DFT results

1. a-In₂O₃ with interstitial O, charge -2, as an oxide ion, with O bonded to In at 2.09 Å, In at 2.18 Å, In at 2.29 Å, In at 2.41 Å: r2SCAN (remark: a learned potential made the glass) wavenumber of the highest harmonic normal mode of the defect in a frozen host 522 cm-1, net Bader charge of that oxygen atom -1.30 e
2. interstitial O in amorphous InGaZnO4 (cooled at 270 K/ps), charge -2, as an oxide ion, with O bonded to Ga at 2.03 Å, Zn at 2.04 Å, In at 2.12 Å, In at 2.14 Å: r2SCAN (remark: a learned potential made the glass) wavenumber of the highest harmonic normal mode of the defect in a frozen host 567 cm-1, net Bader charge of that oxygen atom -1.30 e
3. F_O defect in a-In-Ga-O (In/Ga = 1/1), fluoride-type F with nearest neighbors Ga and In at 1.87 and 2.19 Å, defect in the +1 state: r2SCAN (remark: a learned potential made the glass) wavenumber of the highest harmonic normal mode of the defect in a frozen host 482 cm-1, net Bader charge of that fluorine atom -0.79 e
4. F_O defect in a-Ga-Zn-O (Ga/Zn = 1/2), charge -1, in the fluoride state with two electrons trapped close by, F neighbours: Ga at 1.86 Å, Zn at 2.08 Å: r2SCAN (remark: a learned potential made the glass) wavenumber of the highest harmonic normal mode of the defect in a frozen host 470 cm-1, net Bader charge of that fluorine atom -0.79 e
5. O interstitial in amorphous In-Ga-Zn-O (In:Ga:Zn = 1:2:1), charge -2, as an oxide ion, with O bonded to Ga at 2.02 Å, Zn at 2.05 Å, In at 2.08 Å, In at 2.43 Å: r2SCAN (remark: a learned potential made the glass) wavenumber of the highest harmonic normal mode of the defect in a frozen host 538 cm-1, net Bader charge of that oxygen atom -1.29 e
6. Cl on O's site in amorphous In-Ga-Zn oxide (In:Ga:Zn = 1:1:2), charge +1, as a chloride ion, with Cl bonded to Zn at 2.35 Å, Zn at 2.40 Å, Ga at 2.67 Å: r2SCAN (remark: a learned potential made the glass; a lower form exists) wavenumber of the highest harmonic normal mode of the defect in a frozen host 219 cm-1, net Bader charge of that chlorine atom -0.64 e
7. substitutional Cl at the O site in amorphous Ga₂O₃, charge +1, as a chloride ion, with Cl bonded to Ga at 2.30 Å, Ga at 2.35 Å: r2SCAN (remark: a learned potential made the glass) wavenumber of the highest harmonic normal mode of the defect in a frozen host 329 cm-1, net Bader charge of that chlorine atom -0.64 e